Computed values

r2SCAN+rVV10 predicts that NiRuGeSi (P2₁, No. 4) has a shear modulus (Hill average) of 93.48 GPa, a Young's modulus (Hill average) of 243.2 GPa and a Poisson's ratio (Hill average) of 0.301. PBEsol predicts that P substituting for O in a sheet of SnO2 (7.14% P) (remark: doubtful) has an electron affinity of 6.70 eV. HSE06 gives a 2D sheet of In₂Sb₂TeSe₅ (remark: doubtful: it includes the strain energy of another functional's geometry) an energy of mixing from InSbTe3 and InSbSe3 as such sheets of 28.24 meV/atom. r2SCANh predicts that indium aluminum gallium nitride (In₃AlGa₂N₆) (P31m, No. 157) has a calculated band gap of 1.76 eV. PBEsol gives intermetallic Tc₂Al (I4/mmm, No. 139) a density of states within about 0.4 eV of the Fermi level of 0.484 states/eV per atom. PBE+D3(BJ) gives tin copper oxide (SnCuO₂) (P4mm, No. 99) a volume of 15.6 Å³ per atom. HSE06@PBE gives the (100) facet of B₃NP₂ (Imm2, No. 44) (9.0 Å film) a calculated band gap of 1.98 eV. r2SCAN predicts that In substituting for Sn (site 1 of 2) in K2SnGeSb2 (P3m1) (1 in 8) has a substitution energy of 0.55 eV. PBEsol predicts that tungsten germanide (WGe₂) (I4/mmm, No. 139) has a lattice constant a of 3.306 Å, a lattice constant c of 8.196 Å, a density of 12.20 g/cm³, a mean distance to the nearest neighbour of 2.678 Å and a shortest distance between two atoms of 2.671 Å. Experimentally, it has a = 3.32, c = 8.192 Å (β, MoSi2 type, synthesised at high pressure) and a density of 12.1 g/cm³ (MoSi2 type, X-ray density, Ge-rich limit of homogeneity range, X-ray powder diffraction). AM05 predicts that indium gallium aluminum oxide (InGa₂AlO₆) (Cm, No. 8) (remark: doubtful: it includes the strain energy of another functional's geometry) has an energy of mixing from Ga3AlO6 and In3AlO6 in the Cm structure of -10.91 meV/atom. PET-OMat-S (machine-learned potential) predicts that the (010) facet of intermetallic TiAl₂ (Cmmm, No. 65) (12.1 Å film) has a surface energy of 1.53 J/m². PBE predicts that the (100) facet of orthorhombic NiGe (13.5 Å film) has a work function of 4.58 eV.